DFT results

crystal & symmetry & functional & reflectance (λ = 450 nm) [%] & reflectance (λ = 550 nm) [%] & reflectance (λ = 633 nm) [%] & reflectance (λ = 650 nm) [%] \\
\hline
GaZn$_2$La$_8$ & C2/m, no. 12 & r2SCAN & 66 & 69 & 67 & 67 \\
LaYPt4Ge4 & P4mm & r2SCAN & 40 & 42 & 55 & 55 \\